Calculated properties

| formula | symmetry | functional | remark | energy of formation [eV/atom] |
|---|---|---|---|---|
| HfIr2In | P4/mmm | rMS-RPBEl | - | -0.58 |
| MgAl2Te4 | I422 | TPSS | doubtful: it includes the strain energy of another functional's geometry | -0.45 |